DFT results

compound	case	method	remark	result
SiO$_2$(101) (α-cristobalite, 4.9 single silanols per nm² as prepared) after adsorption of HCl to a coverage of 0.6 per nm²	1.63 nm² cell	r2SCAN+rVV10	-	E$_v$ of the slab relative to E$_{vac}$ -8.13 eV; CBM of the slab vs. vacuum -1.52 eV
otherwise H-covered Si(110)	reaction GeH3SiH3(g) → GeH2SiH3* + H* (dissociative adsorption) at two bonded surface atoms (bare Si and bare Si), 1.25 nm² cell	r2SCAN+rVV10	its k-points omit Γ, so the gap may be too wide	position of the slab's highest filled level on the vacuum scale prior to the reaction step -5.14 eV; slab ε$_{LUMO}$ referenced to the vacuum level (before reaction) -4.16 eV